| Formula | Space group | Case | Functional | Electron affinity [eV] |
|---|---|---|---|---|
| B4NP2As | Cm | (010) surface, 4.6 Å film | LDA | 5.84 |
| orthorhombic NaCuZrTe3 | No. 62 | (001)-oriented surface, 10.8 Å thick film | HSE06 | 4.10 |
| TlNbOF4 | C2 | (100) surface, 13.9 Å film | HISS | 3.91 |
| MgCd2Hg2Te5 | R3m | (11-20) surface, 6.9 Å film | r2SCAN | 3.81 |